Calculated properties

Task: estimate the DFT-r2SCAN result for the (321) surface of Hf4O5 (space group I4/m).
Answer: surface energy 0.5 J m-2

Q: What does r2SCAN+rVV10 give for an α′-tetraphosphorus triselenide(112) slab (space group Pnma)?
A: The surface energy is 0.1 J m-2.

Task: estimate the DFT-r2SCAN result for the (210) surface of tetragonal Mo5Si3 (space group I4/mcm).
Answer: surface energy 2.6 J m-2

Task: estimate the DFT-r2SCAN result for a Zr$_2$W$_3$Re(010) slab (space group Pmma).
Answer: surface energy 3.2 J m-2

Task: estimate the DFT-r2SCAN result for a Hf$_2$Ni$_2$InSb(111) slab (space group I$\bar{4}$2d) (no spin) (remark: may be polar).
Answer: surface energy 2.0 J m-2

Q: What does DFT-r2SCAN give for a LuFeB$_2$(112) slab (space group Pnma)?
A: The surface energy is 2.3 J m-2.

Task: estimate the DFT-r2SCAN result for a Re$_2$Al(107) slab (space group I4/mmm).
Answer: surface energy 3.1 J m-2

Q: What does DFT-r2SCAN give for a Hf$_8$N(11$\bar{2}$) slab (space group P2/m)?
A: The surface energy is 2.0 J m-2.

Task: estimate the DFT-r2SCAN result for the (101) surface of Rb2Ta2WTeO12 (space group C2/m).
Answer: surface energy 0.9 J m-2

Q: What does r2SCAN+rVV10 give for a LiPd$_2$Al(112) slab (space group I4/mmm)?
A: The surface energy is 1.5 J m-2.

Task: estimate the DFT-r2SCAN result for the (110) surface of Li2MgNi (space group F-43m) (no spin).
Answer: surface energy 0.9 J m-2

Q: What does DFT-r2SCAN give for the (110) surface of Li2ZnF4 (space group Cmmm)?
A: The surface energy is 0.3 J m-2.

Q: What does DFT-r2SCAN give for a Zr$_3$Ru$_2$OsB$_3$(30$\bar{1}$) slab (space group P2/m)?
A: The surface energy is 3.0 J m-2.

Q: What does DFT-r2SCAN give for a Ca$_3$TiO$_5$(110) slab (space group P4/mmm)?
A: The surface energy is 0.7 J m-2.

Task: estimate the DFT-r2SCAN result for a V$_{48}$Ga$_{15}$BC$_{16}$(101) slab (space group Pmm2).
Answer: surface energy 2.3 J m-2

Task: estimate the DFT-r2SCAN result for the (310) surface of Ti3SbN (space group Pm-3m).
Answer: surface energy 1.4 J m-2